Calculated properties

bare GaAs(001)-c(4×4) (β structure), neutral Mg atom on Ga's site, 1.28 nm² cell by r2SCAN+rVV10 -> ⟨d(Mg–host)⟩ for Mg in atomic layer 3 2.58 Å, mean Mg–host nearest-neighbor distance in the fifth atomic layer 2.54 Å, mean length of the Mg atom's bonds to the host (in the seventh atomic layer) 2.55 Å, average length of the Mg–host bonds in the ninth atomic layer 2.54 Å